Calculated properties

In-Ga-Zn oxide (amorphous, 1:3:6 metal atomic ratio), O atom (bonded to 1 Ga and 3 Zn at 1.88 to 2.10 Å) (the higher in coupling of 2 such), quenched, defect-free, sample ID 8 by r²SCAN with semicore states (remark: such values missed their lab check; a learned potential made the glass) → electric quadrupole coupling constant C_Q of the O-17 nucleus 2.38 MHz
β-silicon nitride, Al_Si-B_Si associate, charge -1, spin 1/2, about Cs symmetry, nucleus: Al with 4 N at 1.82 to 1.90 Å, part of the defect, 1.9 Å from the atom with the most spin by r²SCAN on HSE06 geometries (remark: the isotropic part lacks core polarization) → ²⁷Al Fermi contact coupling A_iso -25.8 MHz, ²⁷Al dipolar hyperfine coupling b (A∥ = a_iso + 2b) -0.26 MHz
(101)-oriented α-cristobalite SiO2 with 4.9 × 10¹⁴ surface OCH3 groups/cm², surface C atom (bonded to 3 H, and to Cl of the adsorbate; 0.4 Å above the adsorbate-free surface's top heavy atom) beside reacted SiCl4 (split into Cl3Si (on O) and CH3Cl (with CH3 from the slab, with no bond to the surface)), 0.61 nm⁻² coverage by PBEsol ΔSCF on r²SCAN+rVV10 geometries (remark: its lab check passed, but had no case like this; other products may be lower) → C 1s core ionization energy (relative to the vacuum level of the surface with no adsorbate, calibrated using one experimental peak) 290.49 eV
•In≡As2O dangling bond with an added F, near the Al2O3/InAs(001) interface with In termination, 0.5 Å deep in InAs, measured from interface 2, its cation-terminated (001) bottom face adjoining Al2O3 by hybrid DFT (HSE06) (remark: one site in one model; a nearby site is lower; a lower state of another sort isn't counted; the site was built around H, so may be tight; a lower structure may be missing; the passivant also bonds to other atoms; includes a wider rearrangement of the stack; not checked against measurements) → passivation energy ΔE_pass w.r.t. molecular F2 at EF − E_VBM = Eg/2 in InAs (< 0 if exothermic) -3.13 eV, passivation energy ΔE_pass with HF as precursor and 1/2 H2 as by-product (negative = exothermic), EF at midgap of InAs -0.22 eV
alpha-aluminum oxide in R-3c, rhombohedral, Y_Al-Zr_Al associate, lowest-energy configuration for each charge state by hybrid DFT (HSE06) (remark: not checked against measurements) → ΔV_rel (q = +1, EF = EV) 23.4 Å^3, relaxation volume in charge state +1 with the Fermi level at the conduction band minimum 31.6 Å^3, linear strain dependence of the formation energy under in-plane biaxial tension on (001), defect charge +1, Fermi level pinned at the valence band edge -653 meV/%, strain sensitivity of the charged-state formation energy at the VBM, q = +1, uniaxial tensile stress along [100], signed per unit tensile strain -229 meV/%
amorphous In-Ga-Zn oxide (In:Ga:Zn = 2:1:3), metal with a share of the trapped electrons at interstitial H (charge -1; with two electrons trapped on metals) by HSE06 ΔSCF on r²SCAN geometries (remark: not checked against measurements; a learned potential made the glass; some sites may ionize in a larger cell; most sites include a lasting rearrangement of the glass; most sites are probably less stable than at charge +1) → 1σ of the Ga 2p CLS (N = 5 sites with Ga as that atom) 0.22 eV
monoclinic hafnia in P2_1/c, monoclinic, Mg_Hf-Ti_Hf associate, spin magnetic moments of 1 and 0 μB in charge states -1 and -2, respectively by HISS (remark: one charge is never the lowest (negative U); the carrier changes its orbital on the way; the host also self-traps holes; from an extrapolated curve; such barriers missed their lab check, and real ones can be far lower) → ΔEb for hole capture, q = -2 (classical, from potential energy curves along the configuration coordinate) 0.00 eV
Si dangling bond bonded to two Si atoms and one Ge atom near the interface of a HfO2/SiO2 gate stack on strained Si0.75Ge0.25(001), Si0.75Ge0.25 at the in-plane lattice constant of Si, 0.4 Å into the Si0.75Ge0.25 from interface 1, the upper (001) face of Si0.75Ge0.25 against SiO2, total charge 0, reaction: Si-H + H2O → Si-OH + H2 by RPBE (remark: one path at one site in one model; more than one step, with one saddle converged; the products have a lower arrangement; not checked against measurements) → activation energy of the reverse reaction 1.27 eV
germanium, B_Ge-S_Ge associate, at the measured lattice, charge 0, spin 1/2, about Cs symmetry, nucleus: Ge with 4 Ge at 2.44 to 2.45 Å, 3.95 Å from the atom with the most spin by r²SCAN on HSE06 geometries (remark: the isotropic part lacks core polarization) → isotropic hyperfine coupling A_iso of the ⁷³Ge nucleus -21.0 MHz, uniaxial part (A∥ − A_iso)/2 of the Ge-73 hyperfine tensor -1.92 MHz
antimony(III) telluride, primary knock-on tellurium atom, tetradymite structure, site with 3 Sb neighbours, 140 atoms, T = 0 K, r2SCAN+rVV10 lattice, knock-on along [-1 0.34 0.66 -0.45] at 100° to the closest bond direction, path passing 1.7 Å from the Te atom 3.5 Å ahead, one run, E_PKA = 17.2 eV by r²SCAN molecular dynamics → displacement of the primary knock-on atom from its lattice site at 7.4 fs 0.38 Å, displacement of the primary knock-on atom from its lattice site at 11.86 fs 0.60 Å, displacement of the primary knock-on atom from its lattice site at 16.37 fs 0.83 Å, displacement of the primary knock-on atom from its lattice site at 23.24 fs 1.16 Å, displacement of the primary knock-on atom from its lattice site at 35.16 fs 1.72 Å, displacement of the primary knock-on atom from its lattice site at 51.6 fs 2.38 Å
Ni monomer at an A step (square microfacet) on Ag(111) by transition-state theory on PBEsol with r²SCAN+rVV10's prefactor (remark: the same calculation in r2SCAN+rVV10 missed its lab check on barriers; functionals disagree on its spin) → k_terrace per path for hopping (T = 25 °C) 8.1e+10 s⁻¹
titanium monosilicide in Pnma, orthorhombic, Si vacancy (V_Si) diffusion, self-diffusion, b < c < a setting, each rich limit at the elemental reference or where the vacancy formation energy reaches zero, other phases ignored by optB86b-vdW on r²SCAN geometries (remark: the same calculation in r2SCAN missed its lab check; diffusion in real samples may be far faster) → Ti-rich activation energy for diffusion via equilibrium vacancies 3.95 eV, Si-rich activation energy for diffusion via equilibrium vacancies 5.50 eV
gaseous Cu(acac)(CNMe), name: (acetylacetonato)(methyl isocyanide)copper by G0W0@ωB97X-D3(BJ)//ωB97X-D3(BJ) (remark: not checked against measurements) → binding energy of occupied level 7, counted from the highest, with levels of like energy grouped 10.2 eV, binding energy of occupied level 8, counted from the highest, with levels of like energy grouped 11.6 eV, binding energy of occupied level 9, counted from the highest, with levels of like energy grouped 12.3 eV, binding energy of occupied level 10, counted from the highest, with levels of like energy grouped 13.0 eV, binding energy of occupied level 11, counted from the highest, with levels of like energy grouped 13.3 eV, binding energy of occupied level 12, counted from the highest, with levels of like energy grouped 13.7 eV
nickel in Fm-3m, cubic, freestanding 1.21 nm (100) film, 7 atomic layers thick, [011] transport direction, T = 300 K by DFT-PBEsol (remark: not checked against measurements) → width-normalised ballistic conductance for a chemical potential shift of -0.2 eV 25.5 G₀/nm, width-normalised ballistic conductance for a chemical potential shift of -0.1 eV 25.6 G₀/nm, width-normalised ballistic conductance for a chemical potential shift of +0.1 eV 24.2 G₀/nm, width-normalised ballistic conductance for a chemical potential shift of +0.2 eV 22.4 G₀/nm
In-Ga-Zn oxide (amorphous, 3:2:1 metal atomic ratio), O atom (bonded to 2 In, 1 Ga and 1 Zn; to 1 In, 1 Ga and 1 Zn without the defect; 2.49 Å from the defect) at interstitial H (charge -1; as H on metal; nearest metals In at 1.8 Å, Ga at 2.4 Å, Ga at 2.9 Å, In at 2.9 Å and Zn at 3.0 Å) by DFT (r2SCAN) (remark: such values missed their lab check; a learned potential made the glass; usually not the lowest form at this charge) → electric quadrupole coupling constant C_Q of the O-17 nucleus -4.54 MHz, ηQ 0.88
CHOH on CH2CHCH2/Rh(211) at a precoverage of 2.8 CH2CHCH2/nm², slab cell with a surface area of 1.07 nm² by optB88-vdW//rev-vdW-DF2 (remark: the same calculation in rev-vdW-DF2 missed its lab check on clean surfaces; an adsorbed state may be short-lived) → shift in adsorption energy vs. the clean surface (positive if weaker) 0.40 eV
diffusion of the pair of substitutional P and a vacancy on Si sites along the coincidence interface of tetragonal WSi2(110) with Ti-terminated TiN(111), matched at 4:9 surface cells, rotated by 0.2°, TiN strained by 1.2% and 0.4% by DFT (r2SCAN) (remark: this method missed its lab check; an idealized interface) → energy change on moving the defect from bulk WSi2 to the boundary (negative if energetically favourable) -1.26 eV
TiO2 in the amorphous state, one triplet O2 molecule, at one cell's bottleneck, in a ring of 4 Ti and 4 O atoms, centred 1.95 Å from the nearest atom of the undisturbed glass, closest contact O to Ti 2.26 Å by PBE0-D3(BJ) on r²SCAN+rVV10 geometries (remark: not checked against measurements; a learned potential made the glass; bonds of the glass change; the search can miss sites where the gas takes an electron or reacts; the gas is partly an ion, which semilocal DFT favours; a lower path may be missing) → permeation activation energy EP (maximum along the most favorable pathway through the glass, measured from the free gas) 3.91 eV, migration energy Em (deepest site to the peak of the lowest-barrier path across the glass) 2.89 eV
amorphous In-Ga oxide (In:Ga = 3:1), O atom (bonded to 3 In; to 3 In and 1 Ga without the defect; 2.46 Å from the defect) at an O vacancy (charge +2; the missing O was bonded to 4 In; nearest metals In at 2.5 Å, In at 2.6 Å, In at 2.7 Å, In at 2.8 Å and Ga at 2.9 Å) by DFT (r2SCAN) (remark: not checked against measurements; a learned potential made the glass; without the cell's charged background, about 0.2 eV higher per unit of positive charge; with the core hole its sign may differ) → initial-state O 1s core-level binding energy shift relative to the O average in the defect-free film -0.40 eV, O 1s binding energy shift in the initial-state approximation, relative to the same atom without the defect 0.06 eV
m-zirconium dioxide, La_Zr-H_i associate, charge +1, spin 1/2, about C1 symmetry, nucleus: O with 1 O at 2.10 Å and 4 Zr at 2.22 to 2.45 Å, 2.1 Å from the atom with the most spin by r²SCAN on HSE06 geometries (remark: a lower, rearranged state exists) → CQ(¹⁷O) -6.59 MHz, spin density integrated over the atom's Voronoi cell 0.427 electrons
clean Al(111), ordered monolayer of the phosphonic acid C4H11O3P (R-PO(OH)2 → RPO3* + H2, R = butyl), 3.63 molecules per square nanometre, with 1 in the computational cell by optB88-vdW on rev-vdW-DF2 geometries (remark: this kind of calculation missed its lab check; such changes were mostly too negative; noisy by about 0.05 eV; a thicker slab binds a little more weakly) → work-function modification Δϕ due to the coating -1.09 eV
gaseous GeMe2(NMe2), name: (dimethylamido)dimethylgermanium by G0W0@ωB97X-D3(BJ)//ωB97X-D3(BJ) (remark: not checked against measurements) → binding energy of occupied level 19, counted from the highest, with levels of like energy grouped 27.4 eV
monoclinic (P21/c) ZrO2 with S on 1.56% of the anion sites, stress-free, Zr32O63S cell by hybrid DFT (HSE06) → direction-averaged clamped-strain static permittivity 20.1, lowest principal static dielectric constant at constant strain 16.8, intermediate principal static dielectric constant at constant strain 20.8, ε_max^S (static, largest principal value) 22.8
bare InP(110), band of the In-O stretch of O bonded to In and Mo (one mode per cell) at the reacting site after the step MoO2Cl2 → MoO2Cl* + Cl*, 1.5 nm² cell by r²SCAN+rVV10 (remark: not checked against measurements; the product may have lower forms) → infrared intensity I⊥ (per cell, field perpendicular to the surface plane) 0.0 km/mol